{"formula": "beta-stannous fluoride", "case": "(001) surface plane, 12.3 Å slab", "xc": "HSEsol", "electron affinity [eV]": 1.99}
{"formula": "lithium bismuthide", "sg": "P63/mmc, #194", "case": "neutral Li vacancy defect (VLi) (11-fold site), periodic cell with 24 atoms", "xc": "GGA-PBEsol", "mean outward shift of the defect site's first shell of neighbours [Å]": -0.089, "largest shift of a host atom [Å]": 0.388}
{"formula": "Hf2Al3", "sg": "Fdd2, #43", "xc": "PET-OMat-S (machine-learned potential)", "formation energy [eV per atom]": -0.43}
{"formula": "SnPb2Ge3Se6", "case": "freestanding sheet", "xc": "HSE06 hybrid DFT", "remark": "doubtful", "ionization energy [eV]": 5.09}